Calculated properties

Within HSE06, Ti on In's site next to Zn on In's site in bixbyite In2O3 (Ia-3) (charge +1, spin 1/2, on the In site with 6 O at a mean 2.19 Å and the In site with 6 O at a mean 2.19 Å, about C1 symmetry, nucleus: Ti with 6 O at 1.88 to 2.16 Å, part of the defect, 5.7 Å from the atom with the most spin) (remark: not checked against measurements; a lower, rearranged state exists) is found to have a ⁴⁷Ti QCC of -23.4 MHz and an asymmetry parameter of the electric-field-gradient (EFG) tensor of 0.43.
Within DD-PBE0 on HSE06 geometries, F on O's site next to Ti on Hf's site in HfSiO4 (I41/amd) (charge -1, spin 1, about Cs symmetry, nucleus: Ti with 7 O at 2.11 to 2.36 Å, part of the defect and with the most spin) (remark: not checked against measurements; the sign means little, as η is near 1) is found to have a ⁴⁷Ti QCC of 40.6 MHz.
The Ti_Mg-H_i complex in B1 MgO (charge 0, spin 1/2, about Cs symmetry, nucleus: Ti with 1 H at 1.62 Å and 6 O at 2.15 to 2.18 Å, part of the defect and with the most spin) was studied in HSE06 (remark: not checked against measurements), where its ⁴⁷Ti QCC equals 46.8 MHz and its asymmetry parameter of the electric-field-gradient (EFG) tensor equals 0.67.
The H_i-H_i complex in rutile TiO2 (charge 0, spin 1, about C1 symmetry, nucleus: Ti with 6 O at 1.99 to 2.04 Å, 7.49 Å from the atom with the most spin) was studied in PBEsol on HSE06 geometries (remark: not checked against measurements), where its ⁴⁷Ti QCC equals 6.47 MHz.